SevenNet-0 (machine-learned potential) gives a neutral native O interstitial (O$_\text{i}$) in Zn$_4$GeSiO$_8$ (I-4) (relative to the pure elements, supercell of 42 atoms) a formation energy of 1.98 eV.
HSE06@PBE gives a (110)-oriented surface of CsTlClI (P4mm) (film thickness 10.2 Å) a valence band maximum below the vacuum level of 5.29 eV.
DFT (PBEsol) predicts that Y5In3O12 (P1) has an isotropic aggregate V$_S$ of 3.131 km/s and a Debye temperature Θ$_D$ from the average sound velocity of 442.1 K.
r²SCAN+rVV10 gives a (11-20)-oriented surface of MgZn$_4$S$_5$ (magnesium zinc sulfide) (R3m) (film thickness 5.8 Å) an electron affinity of 3.14 eV.